Calculated properties

Calculations on gaseous SnS (name: tin monosulfide) with G0W0@ωB97X-D3(BJ)//ωB97X-D3(BJ) (remark: not checked against measurements) yield a binding energy of occupied level 2 (counted from the highest, with levels of like energy grouped) of 14.1 eV and a binding energy of occupied level 3 (counted from the highest, with levels of like energy grouped) of 20.4 eV.